r2SCAN gives vanadium incorporated on the titanium sublattice in a sheet of HfTiSSe3 (1 in 6) (remark: doubtful: the moment doesn't fit the electron count, so bands are partly filled on this k-mesh) a total spin magnetic moment of the cell of 1.425 μ_B and a largest atomic spin magnetic moment of 1.497 μ_B.
PBEsol predicts that a neutral boron vacancy in Ca3BPO3 [P63/mmc] (48-atom cell, from the pure elements) (remark: doubtful) has a formation energy of 9.54 eV.
PBEsol gives Fe4Co3 [R-3m] a lowest zone-center optical phonon frequency (negative if imaginary) of 179.7 cm-1.
r2SCAN predicts that a neutral lead vacancy (site 1 of 3) in ordered PbSe0.25Te0.75 [Pmmm] (32-atom cell, from the pure elements) (remark: doubtful) has a formation energy of 2.37 eV.